Within RPBE, intergranular fluorine diffusion along the Σ3(112)[1-10] symmetrical tilt boundary in fcc rhodium (remark: the same calculation in r2SCAN missed its lab check) is found to have a migration barrier of the pair of substitutional F and a vacancy on Rh sites (along [1-10]) of 1.17 eV, a migration barrier of the pair of substitutional F and a vacancy on Rh sites (along [11-1]) of 1.40 eV, a migration barrier of the interstitial F (along [1-10]) of 0.40 eV and a migration barrier of the interstitial F (along [11-1]) of 1.87 eV.